r2SCAN predicts that a neutral missing O atom (v_O) in BaInNdO₄ (P2₁/c) (remark: 4f moments left out) has a change of the net moment by a vacancy of 0.00 μB.
r2SCAN gives a neutral missing Ga atom (v_Ga) in Ba₃Ga₂Pt (Pnma) a change of the net moment by a vacancy of 0.10 μB.
r2SCAN gives a neutral missing N atom (v_N) in BaGaN (C2/m) a change of the net moment by a vacancy of 1.47 μB.
r²SCAN+rVV10 predicts that a neutral missing Se atom (v_Se) in ordered CdSe₀.₇₅S₀.₂₅ (Pmn2₁) has a change of the net moment by a vacancy of 0.00 μB.
r²SCAN+U gives a neutral missing O atom (v_O) in Li₂NiO₈Sn₃ (R3̄m) a change of the net moment by a vacancy of 0.00 μB.
r²SCAN+rVV10 gives a neutral missing Se atom (v_Se) in 1T-Se₂Sn a change of the net moment by a vacancy of 0.00 μB.
r2SCAN predicts that a neutral missing Se atom (v_Se) in Na₂Se₃Sn (P2₁/c) has a change of the net moment by a vacancy of 0.00 μB.
r2SCAN gives a neutral Cu vacancy in LaPd2Cu (Pnma) a change of the net moment by a vacancy of 0.00 μB.
r²SCAN+U predicts that a neutral O vacancy in KLaCr2O8 (P21/c) has a change of the net moment by a vacancy of 2 μB.
r²SCAN+rVV10 gives a neutral missing Se atom (v_Se) in As₂Se₂Te (P2₁/c) a change of the net moment by a vacancy of 0.00 μB.
r2SCAN gives a neutral missing N atom (v_N) in AlHf₂N MAX phase a change of the net moment by a vacancy of 0.00 μB.
r²SCAN+rVV10 predicts that a neutral missing In atom (v_In) in HgIn₄Te₃ (P2/c) has a change of the net moment by a vacancy of 0.00 μB.
r2SCAN gives a neutral missing O atom (v_O) in Ca₃LiO₆Sb (R3̄c) a change of the net moment by a vacancy of 0.00 μB.
r2SCAN predicts that a neutral missing La atom (v_La) in Ag₅La₂Mg₅ (Pmmm) has a change of the net moment by a vacancy of 0.00 μB.
r²SCAN+rVV10 gives a neutral missing Sn atom (v_Sn) in RhSSn (P2₁/c) a change of the net moment by a vacancy of 0.05 μB.
HSE06 predicts that a neutral O vacancy in CaGeO3 wollastonite (P-1) has a change of the net moment by a vacancy of 0.00 μB.
r2SCAN gives a neutral missing N atom (v_N) in AlCNSi (P3m1) a change of the net moment by a vacancy of 1 μB.
r2SCAN predicts that a neutral Cu vacancy in KCuSe (P63/mmc) has a change of the net moment by a vacancy of 0.00 μB.
r2SCAN predicts that a neutral missing N atom (v_N) in MoN₄Zn₃ (Pmn2₁) has a change of the net moment by a vacancy of 1 μB.
r²SCAN+U predicts that a neutral O vacancy in CdFe2O(PO4)2 (Pnma) has a change of the net moment by a vacancy of 0.00 μB.
r²SCAN+rVV10 predicts that a neutral missing Se atom (v_Se) in Cu₄MnSe₄ (I4̄2m) has a change of the net moment by a vacancy of 1.39 μB.
r2SCAN gives a neutral missing Cd atom (v_Cd) in Cd₂HgO₃ (R3̄m) a change of the net moment by a vacancy of 1.94 μB.
r2SCAN predicts that a neutral Ga vacancy in Dy2Au3Ga5 (Ibam) (remark: 4f moments left out) has a change of the net moment by a vacancy of 0.00 μB.
r2SCAN predicts that a neutral missing Cd atom (v_Cd) in ordered Cd₀.₅Zn₀.₅SiAs₂ (I4̄) has a change of the net moment by a vacancy of 0.00 μB.